Compound	Symmetry	System	measured	Theory	Remark	Result
PtNi$_2$Si$_3$	R3m, #160	neutral Pt vacancy, 24-atom cell, from the pure elements	-	hybrid DFT (HSE06)	doubtful: it includes the strain energy of another functional's geometry	formation energy 1.96 eV
CsRbPdS$_2$	Imm2, #44	(100) face, 11.0 Å film	-	rVV10	-	ionization energy 2.71 eV
TiVMo$_2$N$_4$	P$\bar{6}$m2, #187	S on the N site (next to 3 Mo and 3 V), 1 in 16	-	DFT (r2SCAN)	-	lattice constant a 2.854 Å; lattice constant c 11.15 Å; mean distance from the doped site to its 6 nearest neighbours 2.294 Å; change in volume per atom 3.489 %
Gd$_2$OS$_2$	P2$_1$/c, #14	(010) face, 10.4 Å film	-	HISS	-	electron affinity 3.16 eV
Mg$_2$FeCo$_3$	R$\bar{3}$m, #166	Ga on the Co site, 1 in 12	-	DFT (r2SCAN)	doubtful: it includes the strain energy of another functional's geometry	substitution energy -0.57 eV
NbPd$_{14}$Al	P4/mmm, #123	neutral Pd vacancy (site 4 of 5), 32-atom cell, from the pure elements	-	hybrid DFT (HSE06)	doubtful: it includes the strain energy of another functional's geometry	formation energy 1.19 eV
InNbO$_4$ (indium orthoniobate)	P2/c, #13	Ga on the Nb site, 1 in 4	-	MACE-MPA-0+D3(BJ) (machine-learned potential)	-	substitution energy 6.62 eV
C54-titanium disilicide	-	Li on the Ti site, 8.33% Li	-	DFT (r2SCAN)	-	density of states within about 0.4 eV of the Fermi level 0.363 states/eV per atom
MgY$_2$Pt$_3$Ge$_4$	P$\bar{4}$m2, #115	-	-	MS-B86bl	-	density of states within about 0.4 eV of the Fermi level 0.333 states/eV per atom
LaZnSi	I$\bar{4}$m2, #119	neutral La self-interstitial, 30-atom cell	-	DFT (PBEsol)	-	density of states within about 0.4 eV of the Fermi level 0.456 states/eV per atom
La$_2$FeCoO$_6$	R$\bar{3}$, #148	(11$\bar{2}$0) face, 10.9 Å film	-	AM05	-	largest spin moment on one atom 3.404 μB
ScHfSn	-	(100) slab, about 8 Å thick ({110} on the underlying tetragonal axes), with Lu for the outermost Sc	-	DFT (r2SCAN)	-	work function 3.91 eV
CoGa$_2$	Cmcm, #63	(001) face, 22.4 Å film	-	HISS	doubtful: it includes the strain energy of another functional's geometry	surface energy 1.47 J/m²
B-type scandium(III) oxide	C2/m, #12	vanadium on the Sc site (site 3 of 3), 1 in 12	-	LAK	-	net spin moment of the cell 2 μB; largest spin moment on one atom 1.806 μB
Nb3MoCN2	Immm	(100) surface, 10.9 Å film	-	DFT (r2SCAN)	-	surface energy 1.70 J/m²
ZnP2	Pna21	Sn substituting for P (site 1 of 2), 1 in 16	undoped ZnP2 (β, monoclinic): band gap = 1.6 eV (single crystal, exciton series limit, exciton absorption series)	hybrid DFT (HSE06)	doubtful	calculated widest gap near the Fermi level 0.959 eV; net spin moment of the cell 0.000 μB; largest spin moment on one atom 0.000 μB